Calculated properties

With r²SCAN+rVV10, we obtain for AgCd2GaSe2S2 (Cm) a √⟨u²⟩ per Cartesian component for Ag at 0 K of 0.058 Å, a √⟨u²⟩ per Cartesian component for Cd at 0 K of 0.050 Å, a √⟨u²⟩ per Cartesian component for Ga at 0 K of 0.047 Å, a √⟨u²⟩ per Cartesian component for Se at 0 K of 0.047 Å and a √⟨u²⟩ per Cartesian component for S at 0 K of 0.055 Å.
With DFT (r2SCAN), we obtain for TaInMg2O6 (#146) a √⟨u²⟩ per Cartesian component for Mg at 0 K of 0.049 Å, a √⟨u²⟩ per Cartesian component for In at 0 K of 0.032 Å, a √⟨u²⟩ per Cartesian component for Ta at 0 K of 0.027 Å and a √⟨u²⟩ per Cartesian component for O at 0 K of 0.053 Å.
With DFT (r2SCAN), we obtain for CdCu2SiSeS3 (#8) a √⟨u²⟩ per Cartesian component for Cu at 0 K of 0.054 Å, a √⟨u²⟩ per Cartesian component for Cd at 0 K of 0.046 Å, a √⟨u²⟩ per Cartesian component for Si at 0 K of 0.048 Å, a √⟨u²⟩ per Cartesian component for Se at 0 K of 0.042 Å and a √⟨u²⟩ per Cartesian component for S at 0 K of 0.050 Å.
With DFT (r2SCAN), we obtain for SrSbO2F (#11) a √⟨u²⟩ per Cartesian component for Sr at 0 K of 0.042 Å, a √⟨u²⟩ per Cartesian component for Sb at 0 K of 0.039 Å, a √⟨u²⟩ per Cartesian component for O at 0 K of 0.063 Å and a √⟨u²⟩ per Cartesian component for F at 0 K of 0.068 Å.
Calculations on Mo3Co3C (Fd-3m) with DFT (r2SCAN) yield a √⟨u²⟩ per Cartesian component for Mo at 0 K of 0.037 Å, a √⟨u²⟩ per Cartesian component for Co at 0 K of 0.040 Å and a √⟨u²⟩ per Cartesian component for C at 0 K of 0.053 Å.
With DFT (r2SCAN), we obtain for ScAgP2O7 (#5) a √⟨u²⟩ per Cartesian component for Ag at 0 K of 0.052 Å, a √⟨u²⟩ per Cartesian component for Sc at 0 K of 0.041 Å, a √⟨u²⟩ per Cartesian component for P at 0 K of 0.040 Å and a √⟨u²⟩ per Cartesian component for O at 0 K of 0.059 Å.
With r²SCAN+U, we obtain for CrGdO4 (#98) a √⟨u²⟩ per Cartesian component for Gd at 0 K of 0.031 Å, a √⟨u²⟩ per Cartesian component for Cr at 0 K of 0.037 Å and a √⟨u²⟩ per Cartesian component for O at 0 K of 0.061 Å.
Calculations on Ga2Te2Se (#9) with r²SCAN+rVV10 yield a √⟨u²⟩ per Cartesian component for Ga at 0 K of 0.046 Å, a √⟨u²⟩ per Cartesian component for Te at 0 K of 0.043 Å and a √⟨u²⟩ per Cartesian component for Se at 0 K of 0.044 Å.
With DFT (r2SCAN), we obtain for Al5P3Se3 (Pmm2) a √⟨u²⟩ per Cartesian component for Al at 0 K of 0.052 Å, a √⟨u²⟩ per Cartesian component for P at 0 K of 0.049 Å and a √⟨u²⟩ per Cartesian component for Se at 0 K of 0.044 Å.
Calculations on SnAlAgSe4 (#82) with r²SCAN+rVV10 yield a √⟨u²⟩ per Cartesian component for Ag at 0 K of 0.053 Å, a √⟨u²⟩ per Cartesian component for Al at 0 K of 0.055 Å, a √⟨u²⟩ per Cartesian component for Sn at 0 K of 0.040 Å and a √⟨u²⟩ per Cartesian component for Se at 0 K of 0.047 Å.
Calculations on GaMnCa2S5 (#36) with DFT (r2SCAN) yield a √⟨u²⟩ per Cartesian component for Ca at 0 K of 0.055 Å, a √⟨u²⟩ per Cartesian component for Mn at 0 K of 0.047 Å, a √⟨u²⟩ per Cartesian component for Ga at 0 K of 0.044 Å and a √⟨u²⟩ per Cartesian component for S at 0 K of 0.053 Å.
With DFT (r2SCAN), we obtain for Sn3GeO5 (P21) a √⟨u²⟩ per Cartesian component for Sn at 0 K of 0.042 Å, a √⟨u²⟩ per Cartesian component for Ge at 0 K of 0.037 Å and a √⟨u²⟩ per Cartesian component for O at 0 K of 0.062 Å.
With r²SCAN+U, we obtain for SnMn2ZnO6 (#146) a √⟨u²⟩ per Cartesian component for Zn at 0 K of 0.043 Å, a √⟨u²⟩ per Cartesian component for Mn at 0 K of 0.038 Å, a √⟨u²⟩ per Cartesian component for Sn at 0 K of 0.031 Å and a √⟨u²⟩ per Cartesian component for O at 0 K of 0.054 Å.
With r²SCAN+rVV10, we obtain for VP2S6 (#1) a √⟨u²⟩ per Cartesian component for V at 0 K of 0.046 Å, a √⟨u²⟩ per Cartesian component for P at 0 K of 0.047 Å and a √⟨u²⟩ per Cartesian component for S at 0 K of 0.055 Å.
With DFT (r2SCAN), we obtain for Y2Ti2O5S2 (I4/mmm) a √⟨u²⟩ per Cartesian component for Y at 0 K of 0.036 Å, a √⟨u²⟩ per Cartesian component for Ti at 0 K of 0.038 Å, a √⟨u²⟩ per Cartesian component for O at 0 K of 0.058 Å and a √⟨u²⟩ per Cartesian component for S at 0 K of 0.048 Å.
With DFT (r2SCAN), we obtain for BaCl2O6 (#43) a √⟨u²⟩ per Cartesian component for Ba at 0 K of 0.041 Å, a √⟨u²⟩ per Cartesian component for Cl at 0 K of 0.055 Å and a √⟨u²⟩ per Cartesian component for O at 0 K of 0.080 Å.
With DFT (r2SCAN), we obtain for beta-LiAsSe2 a √⟨u²⟩ per Cartesian component for Li at 0 K of 0.114 Å, a √⟨u²⟩ per Cartesian component for As at 0 K of 0.046 Å and a √⟨u²⟩ per Cartesian component for Se at 0 K of 0.049 Å.
With r²SCAN+rVV10, we obtain for TiPb15O17 (#25) a √⟨u²⟩ per Cartesian component for Pb at 0 K of 0.035 Å, a √⟨u²⟩ per Cartesian component for Ti at 0 K of 0.040 Å and a √⟨u²⟩ per Cartesian component for O at 0 K of 0.061 Å.
With DFT (r2SCAN), we obtain for SnMgBi2O6 (#146) a √⟨u²⟩ per Cartesian component for Bi at 0 K of 0.032 Å, a √⟨u²⟩ per Cartesian component for Mg at 0 K of 0.050 Å, a √⟨u²⟩ per Cartesian component for Sn at 0 K of 0.031 Å and a √⟨u²⟩ per Cartesian component for O at 0 K of 0.057 Å.
With r²SCAN+rVV10, we obtain for CdHg2Te3 (#9) a √⟨u²⟩ per Cartesian component for Hg at 0 K of 0.050 Å, a √⟨u²⟩ per Cartesian component for Cd at 0 K of 0.050 Å and a √⟨u²⟩ per Cartesian component for Te at 0 K of 0.044 Å.
With DFT (r2SCAN), we obtain for TiPb3O5 (#4) a √⟨u²⟩ per Cartesian component for Pb at 0 K of 0.037 Å, a √⟨u²⟩ per Cartesian component for Ti at 0 K of 0.041 Å and a √⟨u²⟩ per Cartesian component for O at 0 K of 0.066 Å.
With DFT (r2SCAN), we obtain for GdMoO4Cl (C2/m) a √⟨u²⟩ per Cartesian component for Gd at 0 K of 0.033 Å, a √⟨u²⟩ per Cartesian component for Mo at 0 K of 0.035 Å, a √⟨u²⟩ per Cartesian component for O at 0 K of 0.066 Å and a √⟨u²⟩ per Cartesian component for Cl at 0 K of 0.063 Å.
With r²SCAN+U, we obtain for GeMoO4 (#109) a √⟨u²⟩ per Cartesian component for Ge at 0 K of 0.033 Å, a √⟨u²⟩ per Cartesian component for Mo at 0 K of 0.030 Å and a √⟨u²⟩ per Cartesian component for O at 0 K of 0.051 Å.
With DFT (r2SCAN), we obtain for PbSe2O5 (#14) a √⟨u²⟩ per Cartesian component for Pb at 0 K of 0.040 Å, a √⟨u²⟩ per Cartesian component for Se at 0 K of 0.043 Å and a √⟨u²⟩ per Cartesian component for O at 0 K of 0.070 Å.
With r²SCAN+U, we obtain for MnCoP2O7 (#1) a √⟨u²⟩ per Cartesian component for Co at 0 K of 0.042 Å, a √⟨u²⟩ per Cartesian component for Mn at 0 K of 0.047 Å, a √⟨u²⟩ per Cartesian component for P at 0 K of 0.039 Å and a √⟨u²⟩ per Cartesian component for O at 0 K of 0.059 Å.
Calculations on SrRhTeO6 (P312) with DFT (r2SCAN) yield a √⟨u²⟩ per Cartesian component for Sr at 0 K of 0.041 Å, a √⟨u²⟩ per Cartesian component for Rh at 0 K of 0.031 Å, a √⟨u²⟩ per Cartesian component for Te at 0 K of 0.030 Å and a √⟨u²⟩ per Cartesian component for O at 0 K of 0.056 Å.
Calculations on VSrTlO4 (#19) with DFT (r2SCAN) yield a √⟨u²⟩ per Cartesian component for Tl at 0 K of 0.040 Å, a √⟨u²⟩ per Cartesian component for Sr at 0 K of 0.042 Å, a √⟨u²⟩ per Cartesian component for V at 0 K of 0.040 Å and a √⟨u²⟩ per Cartesian component for O at 0 K of 0.066 Å.
With DFT (r2SCAN), we obtain for Mg2Si2As3P (#5) a √⟨u²⟩ per Cartesian component for Mg at 0 K of 0.060 Å, a √⟨u²⟩ per Cartesian component for Si at 0 K of 0.049 Å, a √⟨u²⟩ per Cartesian component for As at 0 K of 0.043 Å and a √⟨u²⟩ per Cartesian component for P at 0 K of 0.050 Å.
Calculations on In4CdP4Se (#160) with r²SCAN+rVV10 yield a √⟨u²⟩ per Cartesian component for Cd at 0 K of 0.047 Å, a √⟨u²⟩ per Cartesian component for In at 0 K of 0.041 Å, a √⟨u²⟩ per Cartesian component for P at 0 K of 0.050 Å and a √⟨u²⟩ per Cartesian component for Se at 0 K of 0.045 Å.
With r²SCAN+U, we obtain for WScMg2O6 (#1) a √⟨u²⟩ per Cartesian component for Mg at 0 K of 0.050 Å, a √⟨u²⟩ per Cartesian component for Sc at 0 K of 0.040 Å, a √⟨u²⟩ per Cartesian component for W at 0 K of 0.026 Å and a √⟨u²⟩ per Cartesian component for O at 0 K of 0.054 Å.
With DFT (r2SCAN), we obtain for ZrMgO3 (#161) a √⟨u²⟩ per Cartesian component for Mg at 0 K of 0.050 Å, a √⟨u²⟩ per Cartesian component for Zr at 0 K of 0.033 Å and a √⟨u²⟩ per Cartesian component for O at 0 K of 0.054 Å.
With r²SCAN+rVV10, we obtain for In2Ag2Te3S (#5) a √⟨u²⟩ per Cartesian component for Ag at 0 K of 0.056 Å, a √⟨u²⟩ per Cartesian component for In at 0 K of 0.045 Å, a √⟨u²⟩ per Cartesian component for Te at 0 K of 0.043 Å and a √⟨u²⟩ per Cartesian component for S at 0 K of 0.055 Å.